Q: What does transition-state theory on r²SCAN+rVV10 give for the reaction N-H* + Ru(C6H6)(chd) → N-Ru(C6H6)(chd·H)* (Ru(C6H6)(chd) = (benzene)(1,3-cyclohexadiene)ruthenium) on AlN(0001) with 3/4 ML NH$_2$ and 1/4 ML NH$_3$ on the top-layer Al atoms (in-plane cell area 1.00 nm², pressure of the gas 10 Pa) (remark: this method missed its lab check on sticking probabilities; a lower path may exist; the polar slab has an unscreened field)?
A: The log10 of the prefactor of the reaction from the adsorbed state in s⁻¹ (250 °C) is 11.7 and the log10 of the rate constant of the reaction from the adsorbed state in s⁻¹ (250 °C) is -10.0.

Task: estimate the harmonic transition-state theory on r²SCAN+rVV10//rev-vdW-DF2 result for SiF$_3$I* → SiF$_3$* + I* on the Si-terminated Mo$_3$Si(110) surface (remark: the same calculation in rev-vdW-DF2 missed its lab check on barriers).
Answer: log10 of the forward rate constant in s⁻¹ (200 °C) 9.9, log10 of the forward rate constant in s⁻¹ (300 °C) 10.4, log10 of the forward rate constant in s⁻¹ (400 °C) 10.6, log10 of the backward rate constant in s⁻¹ (300 °C, per site at unit coverages) 1.3 and log10 of the reaction probability per collision from the gas (300 °C) -1.5

Q: What does LAK on r²SCAN geometries give for an In atom (bonded to 5 O at 2.09 to 2.23 Å) in amorphous InZnO_x (In/Zn = 1/3) (undefected host, quenched structure no. 2) (remark: such values missed their lab check, which had only other elements; a learned potential made the glass)?
A: The quadrupole coupling C_Q of ¹¹⁵In is 260 MHz.

Task: estimate the DFT (r2SCAN) result for an O atom (bonded to 3 Ga; 3.55 Å from the defect) (the lower in shift of 2 such) at interstitial H (charge +1; as a hydroxyl; nearest metals Ga at 2.4 Å, Ga at 2.5 Å, Ga at 2.6 Å, Ga at 2.6 Å and Ga at 2.7 Å) in amorphous Ga$_2$O$_3$ (remark: not checked against measurements; a learned potential made the glass; without the cell's charged background, about 0.2 eV higher per unit of positive charge; with the core hole its sign may differ).
Answer: initial-state O 1s binding-energy shift (relative to its element's mean in the defect-free film) -0.07 eV and initial-state O 1s binding-energy shift (relative to the same atom without the defect) 0.22 eV

Q: What does DFT (r2SCAN) give for a Ga atom (bonded to 4 O; to 5 O without the defect; 2.32 Å from the defect) at an O vacancy (charge +2; the missing O was bonded to 3 In and 1 Ga; nearest metals In at 2.2 Å, In at 2.3 Å, Ga at 2.3 Å, In at 2.7 Å and In at 3.4 Å) in amorphous InGaZnO$_4$ cooled from the melt at 270 K/ps (remark: not checked against measurements; a learned potential made the glass; the structure isn't a minimum in HSE06; without the cell's charged background, about 0.2 eV higher per unit of positive charge; with the core hole its sign may differ)?
A: The initial-state Ga 1s binding-energy shift (relative to its element's mean in the defect-free film) is 0.56 eV and the initial-state Ga 1s binding-energy shift (relative to the same atom without the defect) is 0.58 eV.

Task: estimate the LAK + Landauer transport result for the (11-23) twin boundary in WC-type WC (remark: the same calculation in r2SCAN missed its lab check on pure metals' clean boundaries).
Answer: specific resistance 13.5 fΩ m², mean electron reflection probability 73.6 % and Landauer conductance per area 0.05456 ×10¹⁵ S/m²

Task: estimate the RPBE//rev-vdW-DF2 result for NH adsorbed on Ru(0001) precovered with 5.9 NH per nm² (1.02 nm² cell) (remark: the same calculation in rev-vdW-DF2 missed its lab check on clean surfaces).
Answer: formation energy (against NH3(g) and H2(g)) 0.13 eV and change in adsorption energy from the clean surface (positive if weaker) 0.39 eV

Task: estimate the ωB97M-V//ωB97X-D3(BJ) result for gaseous InH2(OMe) (name: dihydrido(methoxo)indium).
Answer: In 5p share of the extra electron's orbital in the relaxed anion 59 %, In 5s share of the extra electron's orbital in the relaxed anion 18 %, H 1s share of the extra electron's orbital in the relaxed anion 12 %, O 2p share of the extra electron's orbital in the relaxed anion 6 %, share of the extra electron's orbital in the relaxed anion that lies outside the free atoms' occupied shells 5 % and root-mean-square radius of the extra electron's orbital in the relaxed anion 2.1 Å

Q: What does hybrid DFT (HSE06) give for Au on Si's site next to interstitial F in diamond cubic Si (space group Fd-3m) (charge +1, spin 1/2, about Cs symmetry, nucleus: Si with 4 Si at 2.35 to 2.36 Å, 3.69 Å from the atom with the most spin, mean of 2 alike) (remark: the isotropic part lacks core polarization)?
A: The principal ²⁹Si hyperfine value (smallest in size) is -12.5 MHz, the principal ²⁹Si hyperfine value (middle in size) is -13.1 MHz and the principal ²⁹Si hyperfine value (largest in size) is -21.4 MHz.

Q: What does BEEF-vdW on rescaled rev-vdW-DF2 geometries give for Mg substituting for one Rh atom at a depth of 4.3 Å in Rh(111) (remark: the same calculation in rev-vdW-DF2 missed its lab check on pure metals)?
A: The substitution energy (Mg taken from solid Mg, Rh returned to solid Rh) is -0.65 eV.

Task: estimate the detailed balance with unit sticking on rev-vdW-DF2 result for CH$_3$F* on Ir(111) (remark: this method missed its lab check on binding energies).
Answer: log10 of the desorption rate constant in s⁻¹ (200 °C) 12.3, log10 of the desorption rate constant in s⁻¹ (300 °C) 12.5 and log10 of the desorption rate constant in s⁻¹ (400 °C) 12.6

Task: estimate the DFT (r2SCAN) result for Au (gold) (space group Fm$\bar{3}$m, #225) (fully relaxed (110)[1$\bar{1}$0] shear deformation).
Answer: strain energy (at 1.4% shear strain) 0.1 meV/atom, strain energy (at 3.5% shear strain) 0.6 meV/atom, strain energy (at 7% shear strain) 2.5 meV/atom, strain energy (at 10.5% shear strain) 5.2 meV/atom, strain energy (at 12.2% shear strain) 6.7 meV/atom and strain energy (at 14% shear strain) 8.2 meV/atom

Task: estimate the transition-state theory on rev-vdW-DF2//r²SCAN+rVV10 result for the reaction O-H* + HfCl4 → O-HfCl3* + HCl at a full inhibitor layer of acetic acid (bound by AcOH + OH* → C2H3O2* + H2O; 3.4 per nm²), less one molecule per cell, on amorphous SiO$_2$ with 4.1 OH per 100 Å² of surface (in-plane cell area 1.45 nm², pressure of the gas 10 Pa) (remark: not checked against measurements; one patch of a glass that a learned potential made; the slab has a lower form; with estimated vibrations).
Answer: Arrhenius activation energy of the reaction from the adsorbed state (250 °C) 0.73 eV, log10 of the rate constant of the reaction from the adsorbed state in s⁻¹ (250 °C) 6.1, log10 of the reverse rate constant in s⁻¹ (250 °C) 10.5 and log10 of the reaction probability per collision (250 °C) -2.0

Task: estimate the DFT (PBEsol) result for Ge-doped tetragonal ZrO$_2$ (P42/nmc) with 25% of the cation sites substituted (zero stress, one Zr$_{24}$Ge$_8$O$_{64}$ special quasirandom structure (SQS)) (remark: not checked against measurements; the tetragonal cell is distorted, and is tetragonal only on average).
Answer: shortest edge of the pseudocubic cell 5.005 Å, middle edge of the pseudocubic cell 5.034 Å and longest edge of the pseudocubic cell 5.248 Å

Q: What does hybrid DFT (HSE06) give for an N vacancy near the interface of SiO2 on GaN(1-100) (6.2 Å into the GaN from interface 2, at a site bonded to 4 Ga) (remark: one site in one model)?
A: The net spin moment (charge state +3) is 0.00 μB and the shortest distance across the vacancy, Ga-Ga (charge state +3) is 3.83 Å.

Q: What does B3LYP-D4/C-PCM give for the first intermediate in the aqueous cleavage of the Si-O bond of SiF3-OB(OH)2 (a cluster model of borosilicate glass) by F⁻ (3 further explicit waters, etchant at 1 mol/L, associative path; at this point: adduct)?
A: The Si-O distance (bond to the leaving group) is 1.642 Å.

Q: What does r²SCAN+rVV10 give for CO(ads) on freestanding ML-WS$_2$ (not dissociated, surface concentration 0.72E14 cm-2)?
A: The shortest nonbonded distance from adsorbate C to surface S is 3.53 Å and the largest change in C-O bond length on adsorption is 0.001 Å.

Q: What does hybrid DFT (HSE06) give for Fe on Hf's site in monoclinic HfO2 (space group P21/c) (in its lowest form at each charge) (remark: the spin is unsure; the supercell may bias an open shell's anisotropy; not checked against measurements)?
A: The change in formation energy at a hydrostatic volume change of -1.5% (charge 0) is -59 meV, the change in formation energy at a hydrostatic volume change of +1.5% (charge 0) is 54 meV, the change in formation energy at -2% biaxial strain in the (001) plane (charge 0) is -284 meV, the change in formation energy at +2% biaxial strain in the (001) plane (charge 0) is 160 meV, the change in formation energy at -1% strain under uniaxial stress along [100] (charge 0) is -21 meV and the change in formation energy at +1% strain under uniaxial stress along [100] (charge 0) is 20 meV.

Task: estimate the RPBE//r²SCAN+rVV10 result for an inhibitor layer of 1,2,4-triazole (bound by triazole → C2H3N3*) on clean (110) surface of molybdenum (1.54 nm² of surface per supercell) (remark: r2SCAN+rVV10 missed its lab check on layers' densities and losses).
Answer: saturation coverage (until sites run out or further molecules gain over 2.0 eV less than the first) 2.6 molecules per nm²

Q: What does HSE06 (relaxed in HSE06) give for the O-site N dopant in amorphous InGaZnO (In/Ga/Zn = 1/4/1) (O site, d(O–Ga) = 1.82, 2.03, 2.18 Å and d(O–In) = 2.34 Å in the defect-free cell) (remark: a learned potential made the glass; not checked against measurements, and a related check on crystals missed; one site in one model)?
A: The transition level below conduction band (+1/0) is 1.45 eV, the transition level below conduction band (0/-1) is 1.53 eV, the transition level above valence band (+1/-1) is 1.68 eV, the transition level above valence band (+1/0) is 1.72 eV and the transition level above valence band (0/-1) is 1.64 eV.

Q: What does RPBE on r²SCAN+rVV10 geometries give for single Hf atom on freestanding pristine monolayer 1T-SnS$_2$ (remark: not checked against measurements; a trap on the path costs more to leave; assumes that the spin changes freely)?
A: The barrier to pass through the sheet from where it lands is 1.39 eV.

Task: estimate the DFT (r2SCAN) result for an O atom (neighbours Ga at 1.83 Å (which has 4 O), In at 1.98 Å (5 O), In at 2.13 Å (6 O); 1.99 Å from the defect) at an O vacancy (charge +1; the missing O was bonded to 1 In, 1 Ga and 2 Zn; nearest metals Zn at 1.9 Å, Zn at 1.9 Å, Ga at 2.0 Å, In at 2.4 Å and In at 3.3 Å) in amorphous 2:3:1 indium-gallium-zinc oxide (remark: a learned potential made the glass; the structure isn't a minimum in HSE06; this form is never the stable one in HSE06).
Answer: net s spin on the atom (in its PAW sphere) 0.003 electrons and net p spin on the atom (in its PAW sphere) 0.049 electrons

Task: estimate the r²SCAN+rVV10 result for Nb/N co-substituted tetragonal HfO$_2$ of space group P42/nmc, with Nb on 6.25% of cation sites and N on 3.12% of anion sites (zero stress, one Hf$_{30}$Nb$_2$O$_{62}$N$_2$ special quasirandom structure (SQS)).
Answer: mean Bader charge of Nb 2.72 e, mean Bader charge of Hf 2.73 e, mean Bader charge of O -1.36 e and mean Bader charge of N -1.57 e

Task: estimate the r²SCAN+rVV10//rev-vdW-DF2 result for cyclo[C(CHCH3)CHCHCHCH] adsorbed on Al/Ni-terminated NiAl(110) (remark: the same calculation in rev-vdW-DF2 missed its lab check).
Answer: adsorption energy (negative if bound) -1.61 eV and formation energy (against CH4(g) and H2(g)) 7.73 eV